Calculated properties

Cu (Fm-3m), cleavage through a sheet of Te on Cu sites in the (111) plane, 4.52 Te per nm² or 1 per 4 primitive cells of the plane, neutral cell, cut between atomic planes 2.06 Å apart by r²SCAN (remark: not checked against measurements) -> ideal work of separation to form two relaxed surfaces 1.022 J m⁻²